When a thin (11-20)-oriented layer of In3Te2 (thickness ≈ 9 Å, Sc substituted for the outermost In) is calculated with DFT-r2SCAN, the calculated minimum vertical band gap is 0.782 eV. When a tellurium substitutional on arsenic (next to 4 In) in In3Ga2As2Sb3 (R3m) (1 out of 8) is calculated with DFT (LDA) (remark: doubtful: it includes the strain energy of another functional's geometry), the substitution energy is 0.25 eV.